## a-Al2O3 (7.2 OH/nm²), reaction O-H* + SiCl4 → O-SiCl3* + HCl, 1.11 nm² periodic slab model
HSE06-D3(BJ)//r2SCAN+rVV10 results
remark: r2SCAN+rVV10 missed its lab check on barriers; a lower path may exist; an adduct forms first, over the path's highest saddle; one patch of a glass that a learned potential made; the slab has a lower form
transition-state energy of an earlier step on adsorption (relative to the separated reactants): -0.57 eV

## clean (110) facet of W, reaction [C4H9S]* + AlEt3 → Et* + [C4H9S]AlEt2 (AlEt3 = triethylaluminium) at a full inhibitor layer of butanethiol (bound by BuSH → C4H9S* + ½ H2; 6.1 per nm²), less one molecule per cell,, 1.48 nm² periodic slab model
optB88-vdW//r2SCAN+rVV10 results
remark: not checked against measurements; from a constrained structure, not a true saddle; its electronic state is in doubt; the reference layer relaxed to a lower form
transition-state energy relative to the adsorbed state: 1.57 eV

## clean (0001) facet of Ru, bis(cyclopentadienyl)dimethylhafnium adsorbed on a full inhibitor layer of (dimethylamino)trimethylsilane (bound by SiMe3(NMe2) → SiC5H14N* + ½ H2; 1.9 per nm²), less one molecule per cell,, in-plane cell area 1.57 nm², pressure of the gas 10 Pa
transition-state theory on r2SCAN+rVV10 results
remark: not checked against measurements; the inhibitors move aside, over an unknown barrier; with estimated vibrations
log10 of the fractional coverage of physisorbed or chemisorbed intact molecules in equilibrium with the gas at 250 °C, not counting reactions: 0.0

## amorphous HfO2 with 6.7 F per nm², reaction [C2H6N]* + MoO2Cl2 → Cl* + [C2H6N]MoO2Cl at a full inhibitor layer of (dimethylamino)trimethylsilane (bound by SiMe3(NMe2) + F* → C2H6N* + SiC3H9F; 2.5 per nm²), 1.19 nm² cell, gas at 10 Pa
transition-state theory on optB88-vdW//r2SCAN+rVV10 results
remark: not checked against measurements; from a constrained structure, not a true saddle; one patch of a glass that a learned potential made; the slab has a lower form; with estimated vibrations
Arrhenius activation energy Ea with the adsorbed state as initial state, T = 400 °C: 1.20 eV
log10 of the rate constant from the adsorbed state in s⁻¹ at 400 °C: 4.3
log10 kr (reverse reaction, kr in s⁻¹) at 400 °C: 12.2
log10 of the reaction probability at 400 °C: -5.3

## bare Cu(111), reaction C4H9S* + H2O → Et2S + OH* at a full inhibitor layer of diethyl sulfide (bound by Et2S → C4H9S* + ½ H2; 2.7 per nm²), 1.48 nm² cell
r2SCAN+rVV10 results
dTS(H–C) of the bond formed in the reaction: 1.53 angstrom
dTS(O–H) of the bond cleaved in the reaction: 1.13 angstrom
dTS(C–Cu) of the bond cleaved in the reaction: 2.53 angstrom
dTS(S–Cu) of the bond cleaved in the reaction: 2.28 angstrom
lower bound on the imaginary frequency of the transition state: 634 cm⁻¹
zero-point vibrational energy (ZPVE) correction to the transition-state energy vs separated reactants: -0.03 eV

## clean TiN(100) surface, MoCl5 adsorbed on a full inhibitor layer of benzoic acid (bound by PhCOOH → C7H5O2* + ½ H2; 5.6 per nm²), less one molecule per cell,, 1.78 nm² periodic slab model
optB88-vdW//r2SCAN+rVV10 results
remark: not checked against measurements; the adsorbed precursor is ionized, so this holds only at about one per cell
energy of molecular adsorption, with negative values meaning bound: -1.85 eV

## amorphous Si3N4 film surface with NH2 and NH site densities of 4.3 and 4.3 nm⁻², respectively, tricarbonyl(trimethylenemethane)ruthenium adsorbed on a full inhibitor layer of 1,2-ethanedithiol (bound by ethanedithiol + NH2* → C2H5S2* + NH3; 3.4 per nm²), in-plane cell area 1.16 nm², pressure of the gas 10 Pa
transition-state theory on HSE06-D3(BJ)//r2SCAN+rVV10 results
remark: not checked against measurements; one patch of a glass that a learned potential made; the reference layer relaxed to a lower form; the slab has a lower form; with estimated vibrations
log10 of the fractional coverage of physisorbed or chemisorbed intact molecules in equilibrium with the gas at 250 °C, not counting reactions: -9.0

## clean (110) facet of Mo, reaction [C4H9S]* + AlCl3 → Cl* + [C4H9S]AlCl2 at a full inhibitor layer of butanethiol (bound by BuSH → C4H9S* + ½ H2; 5.9 per nm²), 1.54 nm² periodic slab model
optB88-vdW//r2SCAN+rVV10 results
remark: not checked against measurements
reaction energy from the separated reactants to the separated products: 1.93 eV